Simulation summary

When Pt2AuB (R-3m) is calculated with r²SCAN, the colour CIELAB (L*) is 78, the colour CIELAB (a*) is 1, the colour CIELAB (b*) is 9 and the colour CIELAB (C*) is 9.